formula	symmetry	case	theory	remark	result
RhAl	Pm-3m	P trapped at a vacancy of Al, P next to 8 Rh and 6 Al	r²SCAN	not checked against measurements; the small cell strains the interstitial, raising its energy	ZPE-uncorrected E$_{bind}$(P_i–vacancy) with attraction taken as positive 5.12 eV; E$_{bind}$(P_i–vacancy) incl. ZPE (attraction positive) 5.16 eV
Ni$_2$Al$_3$	P$\bar{3}$m1	P bound to the Al vacancy, symmetry-distinct Al site of lowest energy, 5 P–Ni and 6 P–Al contacts	PBEsol on rescaled r2SCAN geometries	not checked against measurements; includes the vacancy's move to another kind of site	ZPE-uncorrected E$_{bind}$(P_i–vacancy) with attraction taken as positive 3.48 eV; P–vacancy binding energy (relative to interstitial P, positive for attraction, with r2SCAN ZPE correction) 3.49 eV
PtAl2	Fm-3m	P trapped at a vacancy of Pt, P next to 8 Al	r2SCAN+rVV10 on rescaled r2SCAN geometries	not checked against measurements; the lowest interstitial has a host atom off its site, which may take a high barrier to reach; in the undisturbed crystal it would dissolve less, bind to vacancies much more strongly and perhaps move faster	ZPE-uncorrected E$_{bind}$(P_i–vacancy) with attraction taken as positive 2.66 eV; P–vacancy binding energy (relative to interstitial P, positive for attraction, with r2SCAN ZPE correction) 2.66 eV